Calculated properties

At the DFT (PBEsol) level, a neutral interstitial N atom in Hf2Te3 (space group #148) (30-atom cell, Te-rich) shows a formation energy E_f of -0.37 eV. At the DFT-LDA level, Cd on the Mg site in CaInMg (space group #139) (1 in 10) shows a density of electronic states g(E) within roughly 0.4 eV on either side of the Fermi level of 0.612 states/eV per atom. According to HSE06 hybrid DFT, In2Rh(111) (space group #225) (3.6 Å film) has a theoretical bandgap energy of 0.00 eV. According to SevenNet-l3i5+D3(BJ) (machine-learned potential), Pb substituting for Bi (site 2 of 2) in Ag2Bi2O2SSe (space group P4mm) (1 in 8) has a substitution energy E_sub of 0.21 eV. According to HSE06 hybrid DFT, Ag2InO4Sc(10-10) (space group #164) (14.0 Å film) has an ionization potential (IP) of 6.06 eV. According to DFT (PBEsol), a neutral Al antisite on the In site in ordered In0.4Al0.6N (space group #119) (50-atom cell, from the pure elements) has a formation energy E_f of -2.93 eV. According to DFT (PBEsol), the (10-10) surface of YScPt (space group P-62m) (12.2 Å film) has an E_vac − E_F of 2.95 eV. According to r2SCAN meta-GGA, AgAu4Mn (space group #123) (remark: not the ground state) has a lattice parameter a of 3.430 Å and a c lattice constant of 8.810 Å.